First-principles data

crystal; case; method; remark; lower limit of log_10[R_uptake(Ru(0001))/R_uptake(SiOCH)] at 150 °C; log10(uptake rate on Ru(0001) / uptake rate on SiOCH) at 150 °C, upper limit
adsorbate-free Ru(0001) against model SiOCH (methylated a-SiO2, 2.8 Si-bound CH3 and 1.4 OH per square nanometre); "initial uptake of bis(ethylcyclopentadienyl)ruthenium after the inhibitor benzaldehyde (100 Pa; a layer with a one-molecule gap in each cell wherever it stays), precursor gas at 10 Pa"; transition-state theory on rev-vdW-DF2//r2SCAN+rVV10 (no better than guessing on published processes); "this method missed its lab check on sticking probabilities; first steps on ideal surfaces, not a film's selectivity; one patch of a glass that a learned potential made; the limits are for a further step that takes 1 s or no time; the slab may have a lower form; this approach missed its lab check on selectivity; uptake on Ru(0001) may be too high; uptake on SiOCH is rough"; 19.0; 21.9